Computed values

When the Y_Ge–Al_Ge complex in hexagonal GeO2 (lowest-energy configuration for each charge state) is calculated with HSEsol (remark: the supercell may bias an open shell's anisotropy; not checked against measurements), the lowest principal elastic dipole moment at charge -1 and EF = Ev (positive sign: defect expands the lattice) is 3.0 eV, the second-largest principal value of the elastic dipole tensor Pij at q = -1 with the Fermi level at the valence band edge (positive sign for expansion) is 3.9 eV and the largest eigenvalue of the defect force-dipole tensor at charge -1, with the Fermi level at the valence band edge (positive when the defect expands the lattice) is 8.3 eV.